Formula & Symmetry & System & Theory & Remark & Result \\
\hline
α-cristobalite SiO2(101) with 4.9 single silanols per nm² & - & N atom (in Cl3H2NW; bonded to 2 H and W) of the adsorbed product of the step O-WCl4* + NH3 → O-WCl3(NH2)* + HCl (earlier: WCl5 binds at O-H and loses Cl as HCl), coverage 0.61 per nm² & r2SCAN on r2SCAN+rVV10 geometries & the product may have lower forms & Bader charge of N (ground state) -1.21 e; Bader charge of N (with the core hole, counting its charge) -1.24 e; adsorbate's gain of Bader electrons with the core hole (which overstates the charge transfer) 0.20 \\
BaTiO3 perovskite with 2 Na on Ba sites and 1 oxygen vacancy per 8 f.u. & - & stress-free Pm cell, most stable ordering found, pseudocubic frame with a ≤ b ≤ c, single-domain state at 0 K, strain held fixed & DFT-LDA & the same calculation in r2SCAN+rVV10 missed its lab check; a very soft mode makes the permittivity uncertain along one axis; the cell is polar, so this may be a frozen ferroelectric's response & lowest principal static permittivity 36.6; middle principal static permittivity 87.6; highest principal static permittivity 369 \\
ZrSiO4 (zirconium orthosilicate) & I41/amd, no. 141 & La-vacancy pair (La_Zr–V_O), charge -2, spin 1/2, about Cs symmetry, nucleus: La with 7 O at 2.33 to 2.60 Å, part of the defect, 3.49 Å from the atom with the most spin & PBEsol on HSE06 geometries & - & net spin on the atom (in its Voronoi cell) 0.124 electrons \\
the aqueous oxidation of the Si-Si bond of SiH(SiH3)F-SiH3 (a cluster model of silicon) by H2O2 with NH3 & - & 3 further explicit waters, etchant at 1 mol/L, its parts already together, multistep oxidation & ωB97M-V/SMD//B3LYP-D4 & this method missed its lab check; no saddle was found, so a constrained structure stands in for it & electronic energy of the first transition state relative to the separated reactants (Si-O forms and H transfer) -17.9 kJ/mol \\
zinc blende Si0.5Ge0.5 & F-43m, no. 216 & Co dopant on a Si site (Co_Si), an ordered alloy, charge 0, spin 1/2, about C3v symmetry, nucleus: Si with 4 Ge at 2.39 to 2.40 Å, 7.84 Å from the atom with the most spin, mean of 3 alike & PBEsol on HSE06 geometries & another electronic state than HSE06's; may be spin-contaminated; the isotropic part lacks core polarization & isotropic ²⁹Si hyperfine coupling a -4.98 MHz; axial ²⁹Si hyperfine coupling b (A∥ = a + 2b) -1.07 MHz \\
m-HfO2(010) with TiN(001) top and bottom electrodes & - & O atom (bonded to 1 Si at 1.68 Å, 2 Hf at 2.18 to 2.26 Å and 1 Ti at 2.34 Å; bonded to the added Si; 2.3 Å into the monoclinic HfO2(010) from the electrode's outer plane) at Si on Hf's site (3.1 Å into the monoclinic HfO2(010) from the electrode's outer plane) in a stack & r2SCAN ΔSCF & atoms' shifts narrowly missed their lab check; one small model of the interface; the stack has a lower, rebuilt form; includes a wider rearrangement of the stack; the shift's zero is unsure by a few tenths of an eV & core-level O 1s binding-energy shift (relative to the mean line 3 to 5.5 Å from the metal in the monoclinic HfO2(010) without the defect) 1.47 eV \\
dimerized Si(100)-(2×1) slab with one Si–NH2 and one Si–H bond per dimer (all Si–NH2 on the same side of the row) & - & band of the Si-H stretch of SiH bonded to three Si (one mode per cell) at the reacting site before the step N-H* + Hf(NEtMe)4 → N-Hf(NEtMe)3* + HNEtMe, in-plane cell area of 1.2 nm² & DFT (PBEsol) & not checked against measurements & infrared intensity (per cell, field normal to the surface) 18 km/mol \\
hydroxylated m-HfO2(-111) (2.3 terminal OH nm⁻², 2.3 bridging OH nm⁻²) & - & reaction O-H* + O-Sn(NMe2)3* → (O)2Sn(NMe2)2* + HNMe2 (later ligand exchange; following O-H* + Sn(NMe2)4 → O-Sn(NMe2)3* + HNMe2; the grafted Sn is bonded to two O of the surface), A = 1.31 nm² per surface cell & transition-state theory on r2SCAN+rVV10 & this method missed its lab check on barriers; the products lie above the transition state & log10 of the rate constant of crossing the barrier in s⁻¹ (100 °C) -2.0; log10 of the rate constant of crossing the barrier in s⁻¹ (200 °C) 1.0; log10 of the rate constant of crossing the barrier in s⁻¹ (300 °C) 3.0; log10 of the rate constant of crossing the barrier in s⁻¹ (400 °C) 4.4 \\
amorphous In-Ga oxide (In:Ga = 2:1) & - & In atom (bonded to 5 O; 3.20 Å from the defect) at an O vacancy holding one H (charge +1; as H on metal; the missing O was bonded to 1 In and 2 Ga; nearest metals In at 1.6 Å, Ga at 1.9 Å, Ga at 3.2 Å, In at 3.2 Å and Ga at 3.3 Å) & LAK on r2SCAN geometries & such values missed their lab check, which had only other elements; a learned potential made the glass; includes a lasting rearrangement of the glass & quadrupole coupling C_Q of ¹¹⁵In -232 MHz \\
magnesium aluminum oxide spinel & Fd-3m, no. 227 & Co in an interstitial position (Co_i) & DD-RSH-CAM & a lower state may be missing; this method missed its lab check on levels & emission width at 300 K (hole capture at charge +1) 0.84 eV \\
rutile stannic oxide & - & Pt dopant on a Sn site (Pt_Sn) & DFT (r2SCAN) & this charge state isn't settled & Bader charge of the Pt atom (defect charge +2) 1.96 e; Bader charge of the Pt atom (defect charge +1) 1.89 e; Bader charge of the Pt atom (defect charge 0) 1.71 e \\
non-crystalline In-Zn oxide of metal composition In:Zn = 1:2 & - & Zn atom (bonded to 5 O; 3.60 Å from the defect) at interstitial H (charge +1; as a hydroxyl; nearest metals Zn at 2.5 Å, Zn at 2.5 Å, Zn at 2.7 Å, Zn at 2.7 Å and In at 2.8 Å) & LAK on r2SCAN geometries & such values missed their lab check; a learned potential made the glass & quadrupole coupling C_Q of ⁶⁷Zn -13.5 MHz \\
CH3CH(CH2)NCCH3 adsorbate on the Co/Si-terminated CoSi2(110) facet & - & - & r2SCAN+rVV10//rev-vdW-DF2 & the same calculation in rev-vdW-DF2 missed its lab check & formation energy (against CH4(g), NH3(g) and H2(g)) 3.93 eV \\
the aqueous cleavage of the Si-O bond of Si(OSiH3)3-OH (a cluster model of SiO2) by water (helped by NH4⁺) & - & 3 further explicit waters, etchant at 1 mol/L, associative path & ωB97M-V/SMD//B3LYP-D4 & this method missed its lab check & Gibbs energy of the reactant complex relative to the separated reactants (25 °C) 27.0 kJ/mol; Gibbs energy of the first transition state relative to the separated reactants (Si-O forms and 2 H transfers, 25 °C) 91.8 kJ/mol; Gibbs energy of the intermediate relative to the separated reactants (adduct, 25 °C) 87.7 kJ/mol; Gibbs energy of the product complex relative to the separated reactants (25 °C) 26.2 kJ/mol \\
one Ge atom adsorbed on bare NiSi(010) (Pnma, b < a and b < c) & - & - & rev-vdW-DF2 & the same calculation in r2SCAN+rVV10 missed its lab check on barriers; probably depends on the cell's size; the thin slab distorts; the surface is metastable, as it has a lower form & hopping diffusion barrier in the easiest direction 0.711 eV; hopping diffusion barrier in the second easiest direction 0.833 eV \\
TiN & Fm-3m & Ga on N's site, rich limits set by the pure elements or spontaneous vacancies, ignoring other compounds & optB86b-vdW on r2SCAN geometries & not checked against measurements & solution energy (Ti-rich, Ga from bulk Ga) 4.41 eV; solution energy (N-rich, Ga from bulk Ga) 6.93 eV \\
amorphous Al2O3 with 7.2 OH groups/nm² & - & C atom (bonded to 2 H, N and C) of intact adsorbed EtNH2, adsorbate coverage of 0.90 per nm² & PBEsol ΔSCF on r2SCAN+rVV10 geometries & one small patch, and a learned potential made the glass; the surface is metastable, as it has a lower form & core-level C 1s binding energy (from the vacuum level of the adsorbate-free surface, calibrated to one measured line) 291.65 eV \\
gaseous ZnMe(NHtBu) & - & name: (tert-butylamido)(methyl)zinc & G0W0@ωB97X-D3(BJ)//ωB97X-D3(BJ) & not checked against measurements & binding energy of occupied level 8 (counted from the highest, with levels of like energy grouped) 13.5 eV; binding energy of occupied level 9 (counted from the highest, with levels of like energy grouped) 13.7 eV; binding energy of occupied level 10 (counted from the highest, with levels of like energy grouped) 14.0 eV; binding energy of occupied level 11 (counted from the highest, with levels of like energy grouped) 15.0 eV; binding energy of occupied level 12 (counted from the highest, with levels of like energy grouped) 15.1 eV; binding energy of occupied level 13 (counted from the highest, with levels of like energy grouped) 15.6 eV \\
rhombohedral Bi2Te3 & R-3m & interstitial Si & r2SCAN+rVV10 with HSE06 band edges + a hydrogenic model with r2SCAN's band mass & a lower state may be missing; spin-orbit coupling matters here, and is left out; this method missed its lab check & transition level above valence band (+2/+1) 0.84 eV; transition level below conduction band (+2/+1) 0.00 eV; transition level above valence band (+1/0) 0.84 eV; transition level below conduction band (+1/0) 0.00 eV \\
(V_N + F) near the interface of GaN(0001) with overlying Al2SiO5 & - & N-face GaN(000-1)/Al2SiO5, interface no. 2, 0.8 Å on the GaN side & HISS & one site in one model; shallow levels aren't counted; includes a wider rearrangement of the stack; its depth differs with its charge & stable charge with the Fermi level at the VBM of GaN 2 e; stable charge with the Fermi level at the CBM of GaN 0.00 e \\
w-aluminum nitride & - & Hf-vacancy pair (Hf_Al–V_Al), charge 0, spin 1, about Cs symmetry, nucleus: Al with 4 N at 1.87 to 1.89 Å, 1.87 Å from the atom with the most spin, mean of 2 alike, the lower in isotropic coupling's size of 2 such & DD-PBE0 on HSE06 geometries & the isotropic part lacks core polarization & isotropic ²⁷Al hyperfine coupling a -14.5 MHz; axial ²⁷Al hyperfine coupling b (A∥ = a + 2b) 0.60 MHz \\
Al0.75Sc0.25N in the flat-layer P6_3/mmc-type hexagonal structure (planarity imposed), with Ca on 8.33% and Ti on 8.33% of cation sites & - & zero stress, one Al28Sc12Ti4Ca4N48 special quasirandom structure (SQS) & DFT (r2SCAN) & not checked against measurements & lattice constant a 3.470 Å; lattice constant c 4.336 Å \\
ligand dissociation step Rh(acac)(CO)(ad) → acac(ad) + Rh(CO)(ad) on the (100) facet of Rh & - & acac: acetylacetonate & optB88-vdW//rev-vdW-DF2 & the same calculation in rev-vdW-DF2 missed its lab check & activation barrier from the adsorbed reactant 0.84 eV \\
amorphous InGaZnO4 (a-InGaZnO4) & - & In atom (bonded to 5 O; 2.91 Å from the defect) at an O vacancy holding one H (charge -1; as H on metal; the missing O was bonded to 3 In; nearest metals In at 1.7 Å, In at 1.8 Å, In at 2.2 Å, Zn at 3.1 Å and In at 3.2 Å) & LAK on r2SCAN geometries & such values missed their lab check, which had only other elements; a learned potential made the glass; it may ionize in a larger cell; metals trap two of the electrons, and in HSE06 such forms are almost never as stable as charge +1 & quadrupole coupling C_Q of ¹¹⁵In -225 MHz \\